Calculated properties

a Si vacancy with added 2 H near the interface of Si3N4 on Si(001), 3.8 Å into the Si from interface 1 by HSE06 hybrid DFT (remark: one site in one model; the defect moves or rebonds away from this site; includes a wider rearrangement of the stack; not checked against measurements) → binding energy (positive if bound) relative to 2 separate atoms of interstitial H 8.5 Å into the Si (Fermi level at mid-gap of Si) 3.65 eV, binding energy (positive if bound) relative to 2 separate atoms of interstitial H 8.5 Å into the Si (Fermi level at the CBM of Si) 3.37 eV